With HSE06, we obtain for the GaAlNAs(100) surface (Pmn2₁) (8.7 Å thick film) a calculated Eg (direct) of 2.138 eV.